DFT results

Sr3In4 in Immm by HSE -> Θ$_{D}$ (elastic) 200.4 K